{"compound": "corundum (alumina)", "system": "tungsten interstitial, N↑ − N↓ equivalent to 1 μB at q = -1 and 0 μB at q = -2", "method": "DD-r²SCAN", "remark": "one charge is never the lowest (negative U)", "generalised configuration coordinate offset ΔQ between the -1 and -2 charge states [amu^½ Å]": 1.29, "largest atomic displacement between the -1 and -2 charge states [Å]": 0.10}
{"compound": "alpha-quartz SiO2", "space_group": "P3221", "system": "C on O's site next to interstitial Cu, net spin 1 μB at charge 0 and 0 μB at charge -1, in a metastable form at charge 0", "method": "DFT (r2SCAN)", "generalised configuration coordinate offset ΔQ between the 0 and -1 charge states [amu^½ Å]": 9.39, "largest atomic displacement between the 0 and -1 charge states [Å]": 0.99}
{"compound": "beta-silicon nitride", "system": "complex formed by the hydrogen interstitial and a nitrogen monovacancy, N site with 3 Si ligands, mean bond length 1.74 Å, net spin moment 0 μB when the charge is -2 and 1 μB when it is -3", "method": "DD-r²SCAN", "generalised configuration coordinate offset ΔQ between the -2 and -3 charge states [amu^½ Å]": 1.82, "largest atomic displacement between the -2 and -3 charge states [Å]": 0.17}
{"compound": "diamond cubic Si", "space_group": "Fd-3m", "system": "Au on Si's site next to interstitial Si, net spin 1 μB at charge 0 and 0 μB at charge -1, in a metastable form at charge 0", "method": "DD-r²SCAN", "remark": "it has rearranged away from the named sites; one charge is never the lowest (negative U)", "generalised configuration coordinate offset ΔQ between the 0 and -1 charge states [amu^½ Å]": 16.44, "largest atomic displacement between the 0 and -1 charge states [Å]": 1.11}
{"compound": "gallium nitride", "system": "complex formed by a gallium monovacancy and a zinc-on-gallium substitution, spin state with total moment 2 μB for defect charge -2 and 1 μB for defect charge -3, metastable form of the defect at charge -3", "method": "HISS", "remark": "the pair isn't bound at some charges", "generalised configuration coordinate offset ΔQ between the -2 and -3 charge states [amu^½ Å]": 1.74, "largest atomic displacement between the -2 and -3 charge states [Å]": 0.11}
{"compound": "ordered Hf0.5Zr0.5O2", "space_group": "Pc", "system": "rhodium-on-hafnium substitution, N↑ − N↓ equivalent to 2 μB at q = +1 and 1 μB at q = 0", "method": "DD-r²SCAN", "generalised configuration coordinate offset ΔQ between the +1 and 0 charge states [amu^½ Å]": 2.83, "largest atomic displacement between the +1 and 0 charge states [Å]": 0.24}
{"compound": "monoclinic hafnium oxide", "system": "complex formed by an oxygen monovacancy and a nitrogen-on-oxygen substitution, O sites: CN = 3 to Hf, d_avg = 2.08 Å, and CN = 3 to Hf, d_avg = 2.08 Å, M = 0 μB (q = +3), 1 μB (q = +2), metastable at q = +3", "method": "DFT (r2SCAN)", "remark": "one charge is never the lowest (negative U)", "generalised configuration coordinate offset ΔQ between the +3 and +2 charge states [amu^½ Å]": 5.33, "largest atomic displacement between the +3 and +2 charge states [Å]": 0.66}